DFT results

With HSE06 hybrid DFT, we obtain for the (1 0 0) surface of Mg-Ir-Cu compound Mg3IrCu [Cmcm, #63] (film thickness 8.9 Å) a work function of 3.7 eV.
With r2SCAN meta-GGA, we obtain for Si6Ge5C [P31m, #157] a formation enthalpy of 0.1 eV/atom.
With DFT (PBEsol), we obtain for the barium lead chloride BaPbCl4 [P4/mmm, #123] a formation enthalpy of -1.9 eV/atom.
Calculations on a neutral lanthanum self-interstitial (La_i) in lanthanum scandium germanide La2ScGe2 [P4/mbm, #127] (30-atom supercell, elemental reference states) with r2SCAN+SOC yield a formation energy of 3.4 eV.
Calculations on Mo10Si5P [C2, #5] with DFT-LDA yield an electronic density of states near the Fermi level (within about 0.4 eV) of 0.728 states/eV per atom.
With HSE06+D3(BJ), we obtain for a substitutional phosphorus impurity at the sulfur site (PS) (site 1 of 4) in hafnium zirconium titanium sulfide HfZr2TiS8 [P-3m1, #164] (1/24 substitution) (remark: doubtful: the run may have ended in a false, metastable or unconverged electronic or spin state) a calculated E_gap (HOMO-LUMO) of 0.000 eV, a total spin moment per cell of 0.000 μ_B and a largest on-site spin moment of 0.000 μ_B.
With PET-MAD-S 1.6 (machine-learned potential), we obtain for neutral boron on the palladium site (BPd) (13-fold site) in calcium yttrium palladium boride CaYPd8B2 [P-31m, #162] (36-atom supercell, elemental reference states) a formation energy of 1.7 eV.
With r2SCAN meta-GGA, we obtain for the (0 0 1) surface of nickel antimonide Ni8Sb [I4/mmm, #139] (film thickness 5.4 Å) an average nearest-neighbor distance ⟨dNN⟩ of 2.421 angstrom, a slab thickness d between the centres of the outermost atoms of 4.280 angstrom and a shortest interatomic distance of 2.396 angstrom.